| compound | space group | system | method | result | expt. |
|---|---|---|---|---|---|
| tetragonal Rb2NiBr5 | I4mm, #107 | Rb-site Ba (Ba_Rb), 1/8 substitution | HSE06 | theoretical widest gap near the Fermi level 1.310 eV; theoretical gap between filled and empty levels 0.261 eV; net spin moment of the cell 5 μB; largest spin moment on one atom 1.508 μB | - |
| Ta2O5 | Cmmm | Nb substituting for Ta, 1 in 8 | r2SCAN | theoretical widest gap near the Fermi level 2.501 eV; theoretical gap between filled and empty levels 2.501 eV | undoped Ta2O5 (phase not stated): band gap 4.2 eV (300 K) |
| trigonal CaCu2S2 | P-3m1, #164 | - | r2SCAN | theoretical widest gap near the Fermi level 1.621 eV; theoretical gap between filled and empty levels 1.621 eV | - |
| orthorhombic GeSe2 | Fdd2, #43 | - | B1WC | theoretical widest gap near the Fermi level 2.580 eV; theoretical gap between filled and empty levels 2.580 eV | GeSe2 (amorphous): optical gap 2.1 eV (298 K) |
| trigonal Zn2SeTe | P3m1, #156 | neutral Te-on-Zn antisite (Te_Zn) (next to 3 Se and 1 Te), 36-atom host supercell | r2SCAN+D4+SOC | theoretical widest gap near the Fermi level 0.758 eV; theoretical gap between filled and empty levels 0.758 eV | undoped ZnSe0.5Te0.5 (alloy, F-43m): band gap 2.12 eV |
| MoSCl3 | P-1 | - | HSE06+D3(BJ) | theoretical widest gap near the Fermi level 2.418 eV; theoretical gap between filled and empty levels 2.418 eV; largest spin moment on one atom 0.892 μB | - |
| Mg2MnI6 | - | neutral Mn monovacancy (V_Mn) in a sheet, 36-atom host supercell | r2SCAN | theoretical widest gap near the Fermi level 2.494 eV; theoretical gap between filled and empty levels 0.000 eV | - |
| rhombohedral In6GaSnP6 | R3, #146 | pair in the far arrangement | HSE06 | theoretical widest gap near the Fermi level 1.023 eV; theoretical gap between filled and empty levels 0.000 eV | - |